Calculated properties

- atomic H adsorbed on Ru(10-15) precovered with 2.4 (EtCp) per nm², 1.69 nm² cell: rev-vdW-DF2 minimum adsorbate–surface H–Ru distance 1.88 angstrom